First-principles data

crystal  symmetry  case  method  remark  result
α-cristobalite SiO2(101) at a hydroxyl coverage of 4.9 nm⁻² (one OH per silanol Si)  -  reaction O-H* + W(NtBu)2(NMe2)2 → O-W(NtBu)(NHtBu)(NMe2)2* (addition across a double bond), lateral cell size 1.63 nm²  r2SCAN+rVV10  -  highest occupied level of the slab (before the step, relative to vacuum) -8.31 eV; lowest unoccupied level of the slab (before the step, relative to vacuum) -1.60 eV; change in the cell's outward dipole (with the products adsorbed, from the surface before the step) 0.88 e Å
monoclinic hafnium(IV) oxide  -  indium–nitrogen complex (InHf–NO), charge +1, spin 1/2, on the O site with 3 Hf at a mean 2.08 Å, about C1 symmetry, nucleus: Hf with 7 O at 2.03 to 2.24 Å, 3.08 Å from the atom with the most spin  DFT-HSE06  -  net spin on the atom (in its Voronoi cell) 0.010 electrons; net s spin on the atom (in its PAW sphere) 0.001 electrons; net p spin on the atom (in its PAW sphere) 0.001 electrons; net d spin on the atom (in its PAW sphere) 0.007 electrons
non-crystalline In–Ga–Zn oxide with [In]:[Ga]:[Zn] = 3:2:1  -  In atom (bonded to 5 O; 3.67 Å from the defect) at an O vacancy (charge 0; the missing O was bonded to 3 In and 1 Zn; nearest metals In at 1.9 Å, Zn at 1.9 Å, In at 2.1 Å, In at 3.2 Å and Zn at 3.5 Å)  DFT-r2SCAN  not checked against measurements; a learned potential made the glass; it may ionize in a larger cell; with the core hole its sign may differ  initial-state In 1s binding-energy shift (relative to its element's mean in the defect-free film) 0.20 eV; initial-state In 1s binding-energy shift (relative to the same atom without the defect) 0.02 eV
amorphous In-Zn oxide (In:Zn = 5:1)  -  O atom (bonded to 4 In; 3.48 Å from the defect) at interstitial H (charge +1; as a hydroxyl; nearest metals In at 2.6 Å, In at 2.7 Å, In at 2.8 Å, In at 2.9 Å and In at 3.0 Å)  DFT-r2SCAN  not checked against measurements; a learned potential made the glass; without the cell's charged background, about 0.2 eV higher per unit of positive charge; with the core hole its sign may differ  initial-state O 1s binding-energy shift (relative to its element's mean in the defect-free film) 0.42 eV; initial-state O 1s binding-energy shift (relative to the same atom without the defect) 0.14 eV
baddeleyite (zirconium(IV) oxide)  -  carbon in an interstitial position (C(i)), overall spin moment 1 μB when the defect charge is -1, 0 μB when it is -2, metastable arrangement when it is -1  DD-r2SCAN  one charge is never the lowest (negative U); such values missed their lab check  vertical emission energy if radiative (electron capture at charge -1) 1.23 eV; vertical photoionization energy (electron release from charge -2) 3.47 eV
RuO4 adsorbed on Si0.5Ge0.5(100), with OH on each dimer's Si and H on its Ge, on alternate sides of the row  -  coverage 0.82 per nm², intact  ωB97M-V//r2SCAN+rVV10  not checked against measurements; one random arrangement of the alloy; at best metastable, as a reacted form is lower in r2SCAN+rVV10; a bond of the surface opens  adsorption energy (negative if bound) -3.66 eV
gas-phase dissociation Se(NH2)(NHtBu)⁺ → Se(NH2)⁺ + NHtBu  -  -  ωB97M-V//ωB97X-D3(BJ)  not checked against measurements; spin-contaminated; the ion is at best metastable  dissociation energy at 0 K 3.28 eV
cristobalite-like GeSe2  I-42d  interstitial Ni  DD-RSH-CAM  a lower state may be missing; less sure for a partly filled d or f shell; this method missed its lab check  transition level above valence band (+2/+1) 1.56 eV; transition level below conduction band (+2/+1) 1.29 eV; transition level above valence band (+1/-1) 2.27 eV; transition level below conduction band (+1/-1) 0.58 eV
the reaction HCN* → CH* + N* on Pt(111)  -  -  r2SCAN+rVV10//rev-vdW-DF2  the same calculation in rev-vdW-DF2 missed its lab check  activation barrier from the adsorbed reactant 1.33 eV; energy of the transition state relative to the gas-phase reactant -0.03 eV
B-ditantalum pentoxide  -  cobalt in an interstitial position (Co(i))  r2SCAN with HSE06 band edges  a lower state may be missing; less sure for a partly filled d or f shell; the host's gap is unsure  transition level above valence band (+4/+3) 0.90 eV; transition level below conduction band (+4/+3) 3.84 eV; transition level above valence band (+3/+2) 2.19 eV; transition level below conduction band (+3/+2) 2.55 eV; transition level above valence band (+2/+1) 3.19 eV; transition level below conduction band (+2/+1) 1.55 eV
interstitial O near the interface of Al2O3 on cation-terminated In0.5Ga0.5As(001)  -  0.7 Å into the In0.5Ga0.5As from interface 2, the lower cation-terminated (001) face of In0.5Ga0.5As against Al2O3, bonded to 1 Al + 1 Ga + 1 In at charge 0, bonded to 1 Al + 1 Ga at charge -2  HISS  one site in one model; one charge is only metastable; the defect moves or rebonds away from this site; not converged with the cell's size; the same calculation in HSE06 missed its lab check  transition level above valence band of In0.5Ga0.5As (0/-2) 0.89 eV
wurtzite gallium mononitride  #186  silicon–vacancy complex (SiGa–VGa), total spin moment of 1 μB in the -1 charge state and 0 μB in the -2 charge state  HISS  -  mass-weighted displacement ΔQ between the charge states (-1/-2) 1.71 amu^½ Å; largest displacement of an atom between the charge states (-1/-2) 0.11 Å